formula	case	functional	remark	isotropic ¹³⁹La hyperfine coupling a [MHz]	axial ¹³⁹La hyperfine coupling b (A∥ = a + 2b) [MHz]
A-lanthanum oxide	nitrogen–nitrogen complex (N_O–N_O), charge -1, spin 1/2, on the O site with 6 La at a mean 2.73 Å and the O site with 4 La at a mean 2.39 Å, about Cs symmetry, nucleus: La with 6 O at 2.37 to 2.80 Å and 1 N at 2.74 Å, 2.74 Å from the atom with the most spin	DD-PBE0 on HSE06 geometries	this charge is never the stable one; the isotropic part lacks core polarization	-20.1	-1.89